Simulation summary

| compound | system | theory | remark | result |
|---|---|---|---|---|
| gaseous WCl3 | name: tungsten trichloride | ωB97M-V//ωB97X-D3(BJ) | not checked against measurements; a ground state's spin is unsure | first adiabatic ionization energy 8.31 eV |
| wurtzite Al0.67Sc0.33N alloyed with Ca at 2.08% of the metal sites and O at 2.08% of the non-metal sites | zero pressure, one Al31Sc16CaN47O SQS | r2SCAN | the same calculation in r2SCAN+rVV10 missed its lab check | thickness-mode electromechanical coupling coefficient kt² 22.2 % |
| the gas-phase dissociation InMe(NEt2) → In(NEt2) + CH3 | - | PBE0-D3(BJ)//ωB97X-D3(BJ) | not checked against measurements | bond dissociation energy at 0 K 0.77 eV |
| SnCl4 on unpassivated C54-TiSi2(001) | coverage 0.64 × 10¹⁴ cm⁻², molecular state | rev-vdW-DF2 | partly dissociated, with a bond stretched by over 18%; the thin slab distorts; the surface is metastable, as it has a lower form; at best metastable, as a reacted form is lower in r2SCAN+rVV10 | shortest adsorbate–surface Cl–Ti distance 2.37 angstrom |
| a regular O atom near the interface of amorphous HfO2 on amorphous In2O3 | 2.6 Å into the amorphous In2O3 from interface 2, total charge +1, reaction: O-H → H on another O, sought towards the channel's middle | r2SCAN | one path at one site in one model; not checked against measurements | Ea,fwd 0.11 eV |
| amorphous Si:H at 10 at.% H concentration (cell composition H12Si108) | reaction Si-H + H2 → Si-H + H2 of one molecule with one Si-H bond, at one 1.49 Å bond picked as typical, with the attacked Si bonded to 1 H and 3 Si, and the leaving H to 1 Si | rev-vdW-DF2 on r²SCAN+rVV10 geometries | barely checked against measurements; a learned potential made the glass; other bonds change too; some cells of the glass have a lower form; probably about 0.2 eV too low, to judge by coupled cluster on molecules | ΔE‡ (relative to the separated gas molecule and glass) 2.43 eV |
| (-111)-oriented monoclinic HfO2 after surface hydroxylation (2.3 × 10¹⁴ terminal and 2.3 × 10¹⁴ bridging OH groups/cm²) | C atom (bonded to 3 C) of intact adsorbed benzaldehyde, surface concentration Γ = 0.76 nm⁻² | PBEsol ΔSCF on r²SCAN+rVV10 geometries | its lab check passed, but had no case like this | C 1s XPS peak position on a binding-energy scale zeroed at the adsorbate-free surface's vacuum level and calibrated with one measured line 290.85 eV |
| SiMe3(NHSiMe3) adsorbed on bare cubic TaN(100), distorted | coverage 0.65 per nm², reacted: split into SiC3H10N (on Ta) and SiC3H9 (on Ta), 1 Si-N bond opened | r²SCAN+rVV10 | this method missed its lab check; the thin slab distorts; the surface is metastable, as it has a lower form; other products may be lower | energy change on reactive adsorption of the gas-phase molecule (negative if exothermic) -1.99 eV |
| the aqueous cleavage of the Si-Ge bond of Si(GeH3)2(OH)-GeH3 (a cluster model of SiGe) by water | 3 further explicit waters, in pure water, associative path | r²SCAN-D4/SMD//B3LYP-D4 | this method missed its lab check | free energy of the product complex with respect to the isolated reactants at 25 °C -56.4 kJ mol⁻¹ |
| amorphous In-Ga-Zn oxide (In:Ga:Zn = 2:1:1) | O atom (bonded to 3 In at 2.05 to 2.09 Å), defect-free, quenched sample 3 | r2SCAN | such values missed their lab check; a learned potential made the glass | ¹⁷O quadrupolar coupling constant C_Q 4.75 MHz; EFG tensor asymmetry 0.29 |
| formation of the Zr(SH)⁺/SH⁻ ion pair in electron collisions with free Zr(SH)2 molecules | - | PBE0-D3(BJ)//ωB97X-D3(BJ) | not checked against measurements; a ground state's spin is unsure | thermodynamic energy threshold E_thr at 0 K 8.29 eV |
| gaseous RhCl(CO) | name: carbonylchlororhodium | CCSD(T)//ωB97X-D3(BJ) | not checked against measurements | vertical electron detachment energy of the anion 3.07 eV |